DFT (PBEsol) run on α-cristobalite SiO2(101) surface with 4.9 single silanol groups per nm², band of the O-H stretch of OH bonded to Si (one mode per cell) at the reacting site after the step O-SiMe3* + SiCl4 → O-SiCl3* + SiMe3Cl (earlier: SiMe3(NMe2) binds at O-H and loses NMe2 as HNMe2), 1.6 nm² cell (remark: the product may have lower forms) finished: average interatomic distance in the bonds that stretch = 0.970 angstrom